DFT results

| Crystal | Symmetry | Case | Theory | Remark | Result |
|---|---|---|---|---|---|
| NH₂/NH-terminated β-Si₃N₄(0001) (6.0 NH₂ nm⁻², 6.0 NH nm⁻²) | - | band of the symmetric C-H stretch of CH2 bonded to C and Si (one mode per cell) at the reacting site after the step N-H* + Si(nPr)Cl3 → N-Si(nPr)Cl2* + HCl, cell covering 1.5 square nanometres | r2SCAN+rVV10 | such values missed their lab check in r2SCAN+rVV10; the product may have lower forms | harmonic wavenumber 2989 cm-1; anharmonic wavenumber (Morse estimate) 2859 cm-1; harmonic wavenumber with D in place of H 2175 cm-1 |
| α-aluminium oxide | - | C–Cu complex (C_O–Cuᵢ), charge -1, C1 symmetry, local vibrational mode: the 2nd highest of 2 | PBEsol at r2SCAN's lattice | its lab check passed, but had no case like this | harmonic wavenumber 923 cm-1 |
| Si(100)-(2×1) with 0.5 ML NH₂ and 0.5 ML H (one of each on every dimer, NH₂ all on one side of the row) | - | band of the rock of NH2 bonded to Si (3 modes per cell) at the reacting site before the step N-H* + SiMe3(NMe2) → N-SiMe3* + HNMe2, cell covering 1.2 square nanometres | r2SCAN+rVV10 | - | harmonic wavenumber (intensity-weighted mean) 856 cm-1; harmonic wavenumber with D in place of H 644 cm-1 |
| 4H-silicon carbide | #186 | Sc–C complex (Sc_Si–Cᵢ), 4H polytype, charge -1, Cs symmetry, local vibrational mode: the highest of 3, mainly a stretch of C-C | PBEsol at r2SCAN's lattice | - | harmonic wavenumber 1473 cm-1 |
| otherwise H-terminated Ge(110) | - | gain peak (mostly the antisymmetric deformation of CH3 bonded to Si) in the infrared difference spectrum (after less before, reacting groups only, field normal to the surface, 20 cm-1 line width) of the step SiH3CH3(g) → SiH2CH3* + H* (at two bonded surface atoms (bare Ge and bare Ge)), cell covering 1.4 square nanometres | r2SCAN+rVV10 | the product may have lower forms | harmonic wavenumber 1439 cm-1 |
| (101)-oriented alpha-cristobalite SiO₂ with 4.9 Q3 Si-OH surface sites per nm² | - | band of the bend of CH bonded to two C and Hf (mixed with the C-C stretch of CH bonded to two C and Hf; the highest in wavenumber of 6 such; 2 modes per cell) at the reacting site after the step O-Hf(C5H5)(NMe2)2* → O-HfH(C5H5)(NMe2)* + MeN=CH2 (earlier: HfCp(NMe2)3 binds at O-H and loses NMe2 as HNMe2), cell covering 1.6 square nanometres | DFT (PBEsol) | such values missed their lab check in r2SCAN+rVV10; the product may have lower forms | harmonic wavenumber (intensity-weighted mean) 1423 cm-1 |
| wurtzite GaN | P63mc | Si on Ga's site, charge +1, C3v symmetry, local vibrational mode: the 3rd highest of 5, mainly a stretch of N-Si | HSE06 at r2SCAN's lattice | may lie within the host's longitudinal optical band | harmonic wavenumber 767 cm-1 |
| hydroxylated m-HfO₂(-111) with 2.3 terminal and 2.3 bridging OH groups per nm² | - | band of the antisymmetric deformation of CH3 bonded to Si (4 modes per cell) at the reacting site after the step O-H* + SiMe2(NMe2)2 → O-SiMe2(NMe2)* + HNMe2, cell covering 1.3 square nanometres | r2SCAN+rVV10 | such values missed their lab check in r2SCAN+rVV10; the product may have lower forms | harmonic wavenumber (intensity-weighted mean) 1466 cm-1; harmonic wavenumber with D in place of H 1056 cm-1 |